## PtNiAl$_{3}$ (space group Cm), neutral interstitial nitrogen, -0.5% biaxial strain in the (11$\bar{2}$0) plane, 30-atom supercell
r2SCAN+rVV10 results
DOS near E$_{F}$ (about ±0.4 eV): 0.232 states/eV per atom

## PtSSe (space group P3m1), bismuth at the selenium position (site 2 of 5), 20% Bi-doped
PBE+D3(BJ) results
DOS near E$_{F}$ (about ±0.4 eV): 0.268 states/eV per atom

## Ti$_{3}$W$_{3}$Al$_{2}$C$_{4}$ (space group P$\bar{3}$m1), niobium at the titanium position (3-fold site), 1/12 substitution
DFT (PBE) results
DOS near E$_{F}$ (about ±0.4 eV): 0.362 states/eV per atom

## Hf$_{5}$VC$_{2}$N$_{4}$ (space group Cm)
r2SCAN meta-GGA results
DOS near E$_{F}$ (about ±0.4 eV): 0.203 states/eV per atom
spin polarization near E$_{F}$: 1.63 %
largest atomic spin magnetic moment: 1.541 μ_B

## ordered TiSi$_{0.5}$Ge$_{0.5}$ (space group C2/m), neutral titanium-on-germanium antisite defect, 36-atom supercell, +2.4% in-plane biaxial strain, (001)-oriented in the ordered crystal's frame
WC results
DOS near E$_{F}$ (about ±0.4 eV): 0.719 states/eV per atom

## TaNb2Co3 (space group P4/mmm), V substituting for Nb, 1 in 8
DFT (PBEsol) results
DOS near E$_{F}$ (about ±0.4 eV): 1.191 states/eV per atom
spin polarization near E$_{F}$: -4.12 %
M$_{tot}$ per cell: 19.41 μ_B
largest atomic spin magnetic moment: 1.331 μ_B

## Ge$_{2}$Si$_{5}$C (space group Pm)
DFT (PBE) results
DOS near E$_{F}$ (about ±0.4 eV): 0.133 states/eV per atom

## Li$_{3}$Ag$_{3}$Sn$_{2}$ (space group Pmm2), neutral vacancy on the tin sublattice (site 1 of 2), 32-atom supercell, -1% in-plane biaxial strain, (001)-oriented in the ordered crystal's frame
optB88-vdW results
DOS near E$_{F}$ (about ±0.4 eV): 0.286 states/eV per atom

## skutterudite LaRu$_{4}$P$_{12}$, manganese at the ruthenium position, 1/8 substitution
DFT (PBEsol) results
DOS near E$_{F}$ (about ±0.4 eV): 0.261 states/eV per atom
spin polarization near E$_{F}$: -34.67 %
M$_{tot}$ per cell: 1.934 μ_B
largest atomic spin magnetic moment: 1.620 μ_B

## Ti$_{2}$ZrCN$_{2}$ (space group I4mm), boron at the nitrogen position (next to 2 Ti and 4 Zr), 1/10 substitution
r2SCAN meta-GGA results
DOS near E$_{F}$ (about ±0.4 eV): 0.320 states/eV per atom

## Sn$_{4}$Ge$_{7}$Si (space group P3m1), neutral silicon-on-germanium antisite defect (site 7 of 7), simulation box of 36 atoms
DFT-LDA results
DOS near E$_{F}$ (about ±0.4 eV): 0.146 states/eV per atom

## NbMoSe$_{4}$ (space group Pmma)
PBE+rVV10L results
remark: doubtful
DOS near E$_{F}$ (about ±0.4 eV): 0.492 states/eV per atom

## HfMoCo2Si2 (space group Pmn21)
DFT (PBE) results
remark: doubtful: the average over energy may be far from the value at the Fermi level itself, and can even change the other way
DOS near E$_{F}$ (about ±0.4 eV): 0.629 states/eV per atom

## Hf2Zr2WC5 (space group R-3m)
r2SCAN meta-GGA results
DOS near E$_{F}$ (about ±0.4 eV): 0.206 states/eV per atom

## ZrGeSi (space group F222)
r2SCAN meta-GGA results
DOS near E$_{F}$ (about ±0.4 eV): 0.323 states/eV per atom

## Li$_{2}$CdPd (space group Fm$\bar{3}$m), antimony at the palladium position, 1/8 substitution
r2SCAN meta-GGA results
DOS near E$_{F}$ (about ±0.4 eV): 0.265 states/eV per atom

## PdIn (space group P4/mmm), mercury at the indium position, 25% Hg doping, +1% biaxial strain in the (001) plane
DFT (PBE) results
DOS near E$_{F}$ (about ±0.4 eV): 0.414 states/eV per atom

## BiSb$_{5}$Ni$_{6}$ (space group R32)
DFT (PBEsol) results
DOS near E$_{F}$ (about ±0.4 eV): 0.547 states/eV per atom
BiNi–SbNi mixing energy (P63/mmc endmembers as reference): 3.917 meV per atom

## ordered Zr$_{5}$Al$_{0.5}$Ga$_{0.5}$Sn$_{3}$ (space group P$\bar{3}$1m)
r2SCAN meta-GGA results
DOS near E$_{F}$ (about ±0.4 eV): 0.571 states/eV per atom
Zr$_{5}$AlSn$_{3}$–Zr$_{5}$GaSn$_{3}$ mixing energy (P63/mcm endmembers as reference): 0.922 meV per atom

## Ti3Co3GeSi2 (space group P31m), Ni substituting for Si, 1 in 6
DFT (PBEsol) results
remark: doubtful: the average over energy may be far from the value at the Fermi level itself, and can even change the other way
DOS near E$_{F}$ (about ±0.4 eV): 0.767 states/eV per atom

## Ti$_{4}$CN$_{3}$ (space group Pmmm), oxygen at the nitrogen position (site 2 of 2), 16.7% O-doped
PBEsol+U results
DOS near E$_{F}$ (about ±0.4 eV): 0.361 states/eV per atom

## MoAlB MAB phase (space group Cmcm), neutral vacancy on the molybdenum sublattice, simulation box of 30 atoms
DFT (PBEsol) results
DOS near E$_{F}$ (about ±0.4 eV): 0.287 states/eV per atom

## Hf$_{2}$ZrCN$_{2}$ (space group P$\bar{3}$m1), neutral carbon-on-nitrogen antisite defect, simulation box of 24 atoms
DFT (PBE) results
DOS near E$_{F}$ (about ±0.4 eV): 0.264 states/eV per atom

## Fe$_{3}$Ni$_{2}$ (space group P4/mmm)
r2SCAN meta-GGA results
DOS near E$_{F}$ (about ±0.4 eV): 0.645 states/eV per atom
spin polarization near E$_{F}$: -56.41 %
largest atomic spin magnetic moment: 2.908 μ_B
measured: Fe0.6Ni0.4 (alloy, Fm-3m): ordered moment = 2.44 μB (polycrystal, for Fe, 298 K, disordered, neutron scattering)

## Hf6W6BiSb3 (space group R3)
DFT (PBE) results
DOS near E$_{F}$ (about ±0.4 eV): 0.577 states/eV per atom
Hf$_{3}$W$_{3}$Sb$_{2}$–Hf$_{3}$W$_{3}$Bi$_{2}$ mixing energy (R32 endmembers as reference): 0.648 meV per atom

## BaAlSi (space group P$\bar{6}$m2), gallium at the silicon position, 25% Ga-doped
rSCAN results
DOS near E$_{F}$ (about ±0.4 eV): 0.473 states/eV per atom

## MoSi4C5 (space group P3m1), As substituting for C (site 3 of 5), 1 in 20
GFN1-xTB (tight binding) results
DOS near E$_{F}$ (about ±0.4 eV): 0.286 states/eV per atom

## Ag$_{3}$Bi (space group Pm$\bar{3}$m)
TPSS results
remark: doubtful
DOS near E$_{F}$ (about ±0.4 eV): 0.314 states/eV per atom

## Ta2VB6 (space group R-3m), neutral B interstitial, 36-atom cell
DFT (PBEsol) results
DOS near E$_{F}$ (about ±0.4 eV): 0.382 states/eV per atom

## ordered W$_{0.75}$Mo$_{0.25}$Te$_{2}$ (space group Pm)
PBE+D3(BJ) results
DOS near E$_{F}$ (about ±0.4 eV): 0.312 states/eV per atom

## ordered Hf$_{0.75}$Zr$_{0.125}$Ti$_{0.125}$N (space group Cm)
optB88-vdW results
DOS near E$_{F}$ (about ±0.4 eV): 0.280 states/eV per atom

## orthorhombic PdSn(010), 7.8-Å-thick slab
DFT (PBE) results
DOS near E$_{F}$ (about ±0.4 eV): 0.459 states/eV per atom